a-InGaZnO<sub>4</sub> model prepared by cooling at 3 K/ps, O atom (bonded to 2 In and 1 Ga; 3.29 Å from the defect) at interstitial H (charge -1; as a hydroxyl; nearest metals Ga at 2.3 Å, Ga at 2.5 Å, In at 2.7 Å, In at 2.9 Å and Ga at 2.9 Å); DFT-r2SCAN (remark: not checked against measurements; a learned potential made the glass; it may ionize in a larger cell; metals trap two of the electrons, and in HSE06 such forms are almost never as stable as charge +1; includes a lasting rearrangement of the glass; without the cell's charged background, about 0.2 eV higher per unit of positive charge; with the core hole its sign may differ); O 1s XPS binding energy shift (initial-state approximation) referenced to the mean of all O sites in the defect-free film: -0.08 eV; initial-state O 1s core-level binding energy shift relative to the same atom in the defect-free structure: 0.10 eV
amorphous indium-zinc oxide (1:3 In:Zn), O atom (bonded to 1 In and 3 Zn; 2.31 Å from the defect) at interstitial H (charge +1; as a hydroxyl; nearest metals Zn at 2.4 Å, Zn at 2.4 Å, Zn at 2.5 Å, Zn at 2.9 Å and Zn at 2.9 Å); DFT-r2SCAN (remark: not checked against measurements; a learned potential made the glass; without the cell's charged background, about 0.2 eV higher per unit of positive charge; with the core hole its sign may differ); O 1s XPS binding energy shift (initial-state approximation) referenced to the mean of all O sites in the defect-free film: 0.40 eV; initial-state O 1s core-level binding energy shift relative to the same atom in the defect-free structure: 0.21 eV
In-Ga-Zn oxide (amorphous, 2:1:1 metal atomic ratio), O atom (bonded to 2 In and 1 Ga; 3.53 Å from the defect) at an O vacancy holding one H (charge -1; as H on metal; the missing O was bonded to 4 In; nearest metals In at 1.9 Å, In at 2.4 Å, In at 2.7 Å, In at 2.9 Å and In at 3.5 Å); DFT-r2SCAN (remark: not checked against measurements; a learned potential made the glass; it may ionize in a larger cell; metals trap two of the electrons, and in HSE06 such forms are almost never as stable as charge +1; without the cell's charged background, about 0.2 eV higher per unit of positive charge; with the core hole its sign may differ); O 1s XPS binding energy shift (initial-state approximation) referenced to the mean of all O sites in the defect-free film: -0.09 eV; initial-state O 1s core-level binding energy shift relative to the same atom in the defect-free structure: 0.11 eV
amorphous indium-zinc oxide (5:1 In:Zn), O atom (bonded to 3 In and 1 Zn; 3.27 Å from the defect) at an O vacancy holding one H (charge +1; as H on metal; the missing O was bonded to 4 In and 1 Zn; nearest metals Zn at 1.9 Å, In at 2.4 Å, In at 2.6 Å, In at 2.8 Å and In at 2.8 Å); DFT-r2SCAN (remark: not checked against measurements; a learned potential made the glass; without the cell's charged background, about 0.2 eV higher per unit of positive charge; with the core hole its sign may differ); O 1s XPS binding energy shift (initial-state approximation) referenced to the mean of all O sites in the defect-free film: 0.08 eV; initial-state O 1s core-level binding energy shift relative to the same atom in the defect-free structure: 0.22 eV
In-Ga-Zn oxide (amorphous, 1:3:6 metal atomic ratio), O atom (bonded to 4 Zn; 2.71 Å from the defect) at an O vacancy holding one H (charge -1; as H on metal; the missing O was bonded to 2 Ga and 2 Zn; nearest metals Ga at 1.8 Å, Ga at 2.2 Å, Zn at 2.4 Å, Zn at 2.6 Å and Zn at 2.9 Å); DFT-r2SCAN (remark: not checked against measurements; a learned potential made the glass; metals trap two of the electrons, and in HSE06 such forms are almost never as stable as charge +1; without the cell's charged background, about 0.2 eV higher per unit of positive charge; with the core hole its sign may differ); O 1s XPS binding energy shift (initial-state approximation) referenced to the mean of all O sites in the defect-free film: 0.12 eV; initial-state O 1s core-level binding energy shift relative to the same atom in the defect-free structure: 0.09 eV
amorphous indium-gallium oxide (1:5 In:Ga), O atom (bonded to 1 In and 2 Ga; 3.50 Å from the defect) at interstitial H (charge -1; as H on metal; nearest metals Ga at 1.6 Å, Ga at 2.0 Å, Ga at 2.4 Å, In at 3.1 Å and Ga at 3.2 Å); DFT-r2SCAN (remark: not checked against measurements; a learned potential made the glass; usually not the lowest form at this charge; without the cell's charged background, about 0.2 eV higher per unit of positive charge; with the core hole its sign may differ); O 1s XPS binding energy shift (initial-state approximation) referenced to the mean of all O sites in the defect-free film: -0.13 eV; initial-state O 1s core-level binding energy shift relative to the same atom in the defect-free structure: -0.21 eV
amorphous In-Ga-Zn oxide (In:Ga:Zn = 1:3:2), O atom (bonded to 3 Ga; 2.69 Å from the defect) at an O vacancy (charge 0; the missing O was bonded to 3 Ga; nearest metals Ga at 1.4 Å, Ga at 1.7 Å, Ga at 2.1 Å, Ga at 3.5 Å and Ga at 3.5 Å); DFT-r2SCAN (remark: not checked against measurements; a learned potential made the glass; with the core hole its sign may differ); O 1s XPS binding energy shift (initial-state approximation) referenced to the mean of all O sites in the defect-free film: 0.12 eV; initial-state O 1s core-level binding energy shift relative to the same atom in the defect-free structure: 0.19 eV
amorphous In-Ga oxide (In:Ga = 1:1), O atom (bonded to 2 In and 1 Ga; 3.86 Å from the defect) at interstitial H (charge +1; as a hydroxyl; nearest metals In at 2.7 Å, In at 2.7 Å, Ga at 2.8 Å, In at 2.8 Å and In at 2.9 Å); DFT-r2SCAN (remark: not checked against measurements; a learned potential made the glass; includes a lasting rearrangement of the glass; without the cell's charged background, about 0.2 eV higher per unit of positive charge; with the core hole its sign may differ); O 1s XPS binding energy shift (initial-state approximation) referenced to the mean of all O sites in the defect-free film: -0.68 eV; initial-state O 1s core-level binding energy shift relative to the same atom in the defect-free structure: 0.03 eV